DFT results

PBEsol run on orthorhombic Ag2S3 in Fdd2, orthorhombic, (100) slab, film thickness 6.0 Å finished: ionization potential = 5.57 eV